DFT results

Compound, Space group, Case, Theory, Remark, Result
TiMo₃Te₈, "Cm, monoclinic", "neutral Mo antisite on the Te site (Mo(Te)) (site 1 of 4), 24-atom cell", DFT-HSE06, -, electronic DOS in a window of about ±0.4 eV centered on the Fermi energy 0.195 states/eV per atom
rock-salt SnSe, Fm-3m, -, DFT (LDA), -, highest Γ-point phonon frequency of the simulation cell 98.81 1/cm
Nb₆WCN₆, "P3m1, trigonal", "substitutional Ta on the Nb site (Ta(Nb)) (site 2 of 6), 5.56% Ta", DFT-r2SCAN, -, a-axis lattice constant 2.947 Å; length of lattice vector c 20.12 Å; average bond length at the dopant site (6 nearest neighbors) 2.218 Å; lattice volume change on a per-atom basis -0.021 %
Sr₃PbCu₂O₆, "C2, monoclinic", -, HSE12, doubtful, magnetization M 0.0 μB per atom